compound	system	functional	remark	result
decomposition of surface-bound N2H4 to surface-bound NH2NH and H on Mo(321) with 3.6 coadsorbed N(CH3)2 per nm²	lateral cell area: 1.11 nm²	harmonic transition-state theory on RPBE//rev-vdW-DF2	-	decadic logarithm of the forward rate coefficient in s⁻¹ at 200 °C 8.3; decadic logarithm of the forward rate coefficient in s⁻¹ at 300 °C 9.2; decadic logarithm of the forward rate coefficient in s⁻¹ at 400 °C 9.7; log10 of the reverse rate constant in s⁻¹ at 300 °C, per site at unit coverages -3.4
reaction TiI4* → TiI3* + I* on Al-terminated γ-TiAl(110) precovered with 3.7 CH3CH(CH2)CH3 per nm²	lateral cell area: 1.37 nm²	optB88-vdW//rev-vdW-DF2	the same calculation in rev-vdW-DF2 missed its lab check on clean surfaces' barriers; the surface itself rearranges; the layer rearranges into a higher form than its reference, and a lower one may exist; may include a further rebuilding of the surface; it binds differently on the clean surface; DFT didn't follow the whole path; the clean surface's value is doubtful	change in apparent activation energy relative to the clean surface, both measured from the gas phase 1.53 eV
the reaction RhH(CO)4* → Rh(CO)4* + H* on Rh(111) precovered with 7.9 O per nm²	1.01 nm² cell	r²SCAN+rVV10//rev-vdW-DF2	the same calculation in rev-vdW-DF2 missed its lab check on clean surfaces' barriers; the layer rearranges into a higher form than its reference, and a lower one may exist; the search may have missed a lower arrangement of the layer; the saddle is mainly another motion than the bond's breaking; the slab's lower magnetic state isn't used	transition-state energy relative to the gas-phase reactant -2.22 eV
amorphous As2Se3	reaction Se-Se + H2 → Se-H + H-Se of one molecule with one Se-Se bond, at one 2.37 Å bond picked for a low product, with the attacked Se bonded to 1 Se and 1 As, and the leaving Se to 1 Se and 1 As at an angle of 97° to the bond	r²SCAN+rVV10	a learned potential made the glass; other bonds change too	zero-point energy correction to the transition-state energy relative to the free gas and the empty glass 0.07 eV